Calculated properties

Crystal & Space group & Method & Result \\
\hline
UBiSb & P4/nmm & r2SCAN+rVV10 & formation energy from the elements -0.41 eV atom⁻¹ \\
KTlCl4 & I41/a & HSE & calculated direct gap E_g^dir 3.65 eV; calculated fundamental gap including spin–orbit effects 3.64 eV; calculated direct band gap with SOC 3.64 eV \\
barium manganese tantalate & P-3m1 & r2SCAN+U & C11 261 GPa; C12 92.6 GPa; C13 87.3 GPa; C33 269 GPa; C44 72.2 GPa; C14 8.4 GPa \\
ZrTa2Nb6 & C2/m & r²SCAN & compression modulus 166 GPa \\
RbTaV2O8 & Pnma & r²SCAN & C11 36.7 GPa; C12 9.6 GPa; C13 11.6 GPa; C22 135 GPa; C23 26.9 GPa; C33 48.6 GPa \\
SrSn2Sb & P4/mmm & r2SCAN+rVV10 & formation energy from the elements -0.46 eV atom⁻¹ \\
K2CaCu2Br6 & C2/m & r2SCAN+rVV10 & hole effective mass along the b axis 1.0 m_e; hole effective mass at 13 degrees from the crystallographic a direction 3.6 m_e; hole eff. mass (13° from ab-plane normal) 16 m_e \\
CsTlHfF6 & P312 & r²SCAN & ab-plane hole mass 7.0 m_e; m_h* (∥ c) 33 m_e \\